Calculated properties

hybrid DFT (HSE06) predicts that an O vacancy with 2 N in place of 2 O beside it near the interface of amorphous Al2O3 on bixbyite In2O3(001) (0.1 Å into the amorphous Al2O3 from interface 1) (remark: one site in one model; includes a wider rearrangement of the stack; this method missed its lab check) has a transition level above valence band of bixbyite In2O3 (+3/+2) of 1.04 eV and a transition level above valence band of bixbyite In2O3 (+2/0) of 1.72 eV.